PBEsol predicts that PbHfO3 in its perovskite form (R3c structure at its equilibrium lattice parameters) (remark: not checked against measurements) has a lowest optical phonon frequency ω(Γ) for the 20-atom cell with no LO-TO correction of 43 cm^-1 and a Gamma-point frequency of the top optical branch (20-atom cell, nonanalytic term omitted) of 802 cm^-1.
PBEsol gives a rutile (100) TiO2/ZrO2 SL (alternating 1 and 3 cation planes, zero stress, space group P2) (remark: not checked against measurements) a lowest optical phonon frequency ω(Γ) for the 24-atom cell with no LO-TO correction of 81 cm^-1 and a Gamma-point frequency of the top optical branch (24-atom cell, nonanalytic term omitted) of 792 cm^-1.
PBEsol predicts that anatase TiO2 with 4 F for O and 1 Ti vacancy in 8 formula units (lowest arrangement found, stress-free, space group P2) (remark: not checked against measurements) has a lowest optical phonon frequency ω(Γ) for the 23-atom cell with no LO-TO correction of 68 cm^-1 and a Gamma-point frequency of the top optical branch (23-atom cell, nonanalytic term omitted) of 814 cm^-1.
PBEsol gives TiO2:Ba,Ta (rutile, 1 Ba_Ti + 2 Ta_Ti in 16 f.u.) (lowest-energy configuration found, zero stress, space group P1) (remark: not checked against measurements; the rutile cell is partly reconstructed; the rutile cell can't hold a distortion that may lower it) a lowest optical phonon frequency ω(Γ) for the 48-atom cell with no LO-TO correction of 42 cm^-1 and a Gamma-point frequency of the top optical branch (48-atom cell, nonanalytic term omitted) of 845 cm^-1.
PBEsol predicts that rutile TiO2 with 1 Ti replaced by Sr and 2 O by F in a supercell of 16 formula units (lowest-energy configuration found, zero stress, space group P1) (remark: not checked against measurements; the rutile cell can't hold a distortion that may lower it) has a lowest optical phonon frequency ω(Γ) for the 48-atom cell with no LO-TO correction of 40 cm^-1 and a Gamma-point frequency of the top optical branch (48-atom cell, nonanalytic term omitted) of 840 cm^-1.
PBEsol gives perovskite-phase SrTiO3 with Ca occupying 4 of the Sr sites in 8 formula units (one special quasirandom structure, (110) epitaxial film, biaxial misfit strain +2%, P1) (remark: not checked against measurements; for one orientation of the dopants) a lowest optical phonon frequency ω(Γ) for the 40-atom cell with no LO-TO correction of 50 cm^-1 and a Gamma-point frequency of the top optical branch (40-atom cell, nonanalytic term omitted) of 794 cm^-1.
PBEsol gives a rutile (110) TiO2/GeO2 SL (1 and 3 cation planes in turn, stress-free, space group Pmm2) (remark: not checked against measurements) a lowest optical phonon frequency ω(Γ) for the 48-atom cell with no LO-TO correction of 81 cm^-1 and a Gamma-point frequency of the top optical branch (48-atom cell, nonanalytic term omitted) of 842 cm^-1.
PBEsol predicts that rutile TiO2 with 1 Zr for Ti in 8 formula units ((001) film at -2% biaxial strain, space group C2/m) (remark: not checked against measurements) has a lowest optical phonon frequency ω(Γ) for the 24-atom cell with no LO-TO correction of 20 cm^-1 and a Gamma-point frequency of the top optical branch (24-atom cell, nonanalytic term omitted) of 834 cm^-1.
PBEsol gives KNbO3 in its perovskite form (film orientation: (001), biaxial strain: -3%, SG: P4mm) (remark: not checked against measurements) a lowest optical phonon frequency ω(Γ) for the 20-atom cell with no LO-TO correction of 85 cm^-1 and a Gamma-point frequency of the top optical branch (20-atom cell, nonanalytic term omitted) of 926 cm^-1.
PBEsol predicts that SrHfO3 in its perovskite form (film orientation: (111), biaxial strain: +2%, SG: P21/c) (remark: not checked against measurements) has a lowest optical phonon frequency ω(Γ) for the 20-atom cell with no LO-TO correction of 83 cm^-1 and a Gamma-point frequency of the top optical branch (20-atom cell, nonanalytic term omitted) of 785 cm^-1.
PBEsol gives Ga-substituted perovskite SrTiO3 (1 Ga_Ti + 1 H_i per 8 f.u.) (lowest-energy configuration found, zero stress, space group P1) (remark: not checked against measurements) a lowest optical phonon frequency ω(Γ) for the 41-atom cell with no LO-TO correction of 38 cm^-1 and a Gamma-point frequency of the top optical branch (41-atom cell, nonanalytic term omitted) of 3301 cm^-1.
PBEsol predicts that TiO2 in its rutile form ((110) film clamped to the lattice of SnO2, space group Ima2) (remark: not checked against measurements) has a lowest optical phonon frequency ω(Γ) for the 24-atom cell with no LO-TO correction of 48 cm^-1 and a Gamma-point frequency of the top optical branch (24-atom cell, nonanalytic term omitted) of 828 cm^-1.
PBEsol predicts that Ruddlesden-Popper Ca3Hf2O7 (stress-free, space group Cmc21) (remark: not checked against measurements) has a lowest optical phonon frequency ω(Γ) for the 24-atom cell with no LO-TO correction of 77 cm^-1 and a Gamma-point frequency of the top optical branch (24-atom cell, nonanalytic term omitted) of 772 cm^-1.
PBEsol predicts that a rutile (001) TiO2/HfO2 SL (I-4 phase, 2/2 cation-layer periodicity, no external stress) (remark: not checked against measurements; functionals give different space groups) has a lowest optical phonon frequency ω(Γ) for the 24-atom cell with no LO-TO correction of 51 cm^-1 and a Gamma-point frequency of the top optical branch (24-atom cell, nonanalytic term omitted) of 801 cm^-1.
PBEsol gives rutile TiO2 with 1 Sc for Ti and 1 F for O in 8 formula units (lowest arrangement found, stress-free, space group Imm2) (remark: not checked against measurements) a lowest optical phonon frequency ω(Γ) for the 24-atom cell with no LO-TO correction of 62 cm^-1 and a Gamma-point frequency of the top optical branch (24-atom cell, nonanalytic term omitted) of 794 cm^-1.
PBEsol predicts that perovskite SrHfO3 with 1 Al for Hf and 1 interstitial H in 8 formula units (lowest arrangement found, stress-free, space group P1) (remark: not checked against measurements) has a lowest optical phonon frequency ω(Γ) for the 41-atom cell with no LO-TO correction of 51 cm^-1 and a Gamma-point frequency of the top optical branch (41-atom cell, nonanalytic term omitted) of 2746 cm^-1.
PBEsol gives NaCl-type MgO (epitaxial (111) film fully strained on NbN, R-3m phase) (remark: not checked against measurements) a lowest optical phonon frequency ω(Γ) for the 16-atom cell with no LO-TO correction of 228 cm^-1 and a Gamma-point frequency of the top optical branch (16-atom cell, nonanalytic term omitted) of 520 cm^-1.
PBEsol predicts that perovskite CaTiO3 ((001) film at 0% biaxial strain, space group Pnma) (remark: not checked against measurements) has a lowest optical phonon frequency ω(Γ) for the 20-atom cell with no LO-TO correction of 38 cm^-1 and a Gamma-point frequency of the top optical branch (20-atom cell, nonanalytic term omitted) of 796 cm^-1.
PBEsol predicts that BaZrO3 in its perovskite form (film orientation: (001), biaxial strain: 0%, SG: C2/m) (remark: not checked against measurements; its symmetry isn't settled) has a lowest optical phonon frequency ω(Γ) for the 20-atom cell with no LO-TO correction of 16 cm^-1 and a Gamma-point frequency of the top optical branch (20-atom cell, nonanalytic term omitted) of 787 cm^-1.
PBEsol predicts that an anatase TiO2/SnO2 (001) superlattice (2 and 2 cation planes in turn, stress-free, space group Pmma) (remark: not checked against measurements) has a lowest optical phonon frequency ω(Γ) for the 24-atom cell with no LO-TO correction of 36 cm^-1 and a Gamma-point frequency of the top optical branch (24-atom cell, nonanalytic term omitted) of 784 cm^-1.
PBEsol predicts that anatase-phase TiO2 with 2 In substituted for Ti and 1 O atom removed in a cell of 16 formula units (most stable configuration found, stress-free, Pm symmetry) (remark: not checked against measurements) has a lowest optical phonon frequency ω(Γ) for the 47-atom cell with no LO-TO correction of 46 cm^-1 and a Gamma-point frequency of the top optical branch (47-atom cell, nonanalytic term omitted) of 880 cm^-1.
PBEsol gives NaNbO3 in its perovskite form (R3c structure at its equilibrium lattice parameters) (remark: not checked against measurements; functionals give different space groups) a lowest optical phonon frequency ω(Γ) for the 20-atom cell with no LO-TO correction of 82 cm^-1 and a Gamma-point frequency of the top optical branch (20-atom cell, nonanalytic term omitted) of 903 cm^-1.
PBEsol predicts that SrZrO3 in its perovskite form (film orientation: (001), biaxial strain: -2%, SG: P21/m) (remark: not checked against measurements) has a lowest optical phonon frequency ω(Γ) for the 20-atom cell with no LO-TO correction of 86 cm^-1 and a Gamma-point frequency of the top optical branch (20-atom cell, nonanalytic term omitted) of 801 cm^-1.
PBEsol predicts that TiO2 in the rutile structure with Al on 2 of the Ti sites and 1 O site left vacant in 8 formula units (lowest-energy arrangement considered, (101) film with in-plane lattice parameters fixed to those of RuO2, SG P1) (remark: not checked against measurements) has a lowest optical phonon frequency ω(Γ) for the 23-atom cell with no LO-TO correction of 92 cm^-1 and a Gamma-point frequency of the top optical branch (23-atom cell, nonanalytic term omitted) of 855 cm^-1.
PBEsol predicts that the Ruddlesden-Popper phase Sr4Ti3O10 ((001) film at -2% biaxial strain, space group Cmce) (remark: not checked against measurements) has a lowest optical phonon frequency ω(Γ) for the 34-atom cell with no LO-TO correction of 73 cm^-1 and a Gamma-point frequency of the top optical branch (34-atom cell, nonanalytic term omitted) of 855 cm^-1.
PBEsol predicts that anatase TiO2 with 1 Sn for Ti in 8 formula units ((101) film at +2% biaxial strain, space group Cm) (remark: not checked against measurements) has a lowest optical phonon frequency ω(Γ) for the 24-atom cell with no LO-TO correction of 41 cm^-1 and a Gamma-point frequency of the top optical branch (24-atom cell, nonanalytic term omitted) of 784 cm^-1.
PBEsol predicts that perovskite BaTiO3 with 4 Sn for Ti in 8 formula units (one quasi-random cell, stress-free, space group Cc) (remark: not checked against measurements) has a lowest optical phonon frequency ω(Γ) for the 40-atom cell with no LO-TO correction of 89 cm^-1 and a Gamma-point frequency of the top optical branch (40-atom cell, nonanalytic term omitted) of 767 cm^-1.
PBEsol gives anatase-structured TiO2 (film orientation: (101), biaxial strain: +0.5%, SG: C2/m) (remark: not checked against measurements) a lowest optical phonon frequency ω(Γ) for the 24-atom cell with no LO-TO correction of 68 cm^-1 and a Gamma-point frequency of the top optical branch (24-atom cell, nonanalytic term omitted) of 802 cm^-1.
PBEsol gives an anatase cell of 8 TiO2 units with 2 Ga and 1 Mo occupying Ti positions (most stable configuration found, cell and ions fully relaxed, Cm symmetry) (remark: not checked against measurements) a lowest optical phonon frequency ω(Γ) for the 24-atom cell with no LO-TO correction of 60 cm^-1 and a Gamma-point frequency of the top optical branch (24-atom cell, nonanalytic term omitted) of 837 cm^-1.
PBEsol gives a perovskite SrTiO3/SrSnO3 (111) superlattice (Pc phase at zero stress, repeating sequence of 2 and 2 cation layers) (remark: not checked against measurements) a lowest optical phonon frequency ω(Γ) for the 40-atom cell with no LO-TO correction of 66 cm^-1 and a Gamma-point frequency of the top optical branch (40-atom cell, nonanalytic term omitted) of 772 cm^-1.
PBEsol gives TiO2 in its rutile form ((110) film clamped to the lattice of RuO2, space group Cmm2) (remark: not checked against measurements) a lowest optical phonon frequency ω(Γ) for the 24-atom cell with no LO-TO correction of 53 cm^-1 and a Gamma-point frequency of the top optical branch (24-atom cell, nonanalytic term omitted) of 828 cm^-1.
PBEsol predicts that perovskite-phase SrTiO3 with Hf occupying 1 of the Ti sites in 4 formula units ((001) epilayer with +2% biaxial strain, sp. gr. P1) (remark: not checked against measurements; for one orientation of the dopants) has a lowest optical phonon frequency ω(Γ) for the 20-atom cell with no LO-TO correction of 55 cm^-1 and a Gamma-point frequency of the top optical branch (20-atom cell, nonanalytic term omitted) of 818 cm^-1.